Computed values

When CuAu-ordered Ga0.5Al0.5As (P-4m2) (-1.5% biaxial strain in the (001) plane) is calculated with DFT (LDA), the me* is 0.15 m_0.